Simulation summary

formula  symmetry  functional  remark  enthalpy of formation [eV per atom]  observed
hexagonal titanium diboride  -  MACE-MPA-0 (machine-learned potential)  -  -1.1  formation enthalpy = -324.1 kJ/mol (hexagonal)
AuPd₂In  P3m1, no. 156  GGA-PBEsol  -  -0.1  -
AlNbC  R3m, no. 160  PET-MAD-S 1.6 (machine-learned potential)  -  -0.3  -
RbNa2  P-3m1  TPSS  doubtful: it includes the strain energy of another functional's geometry  0.1  -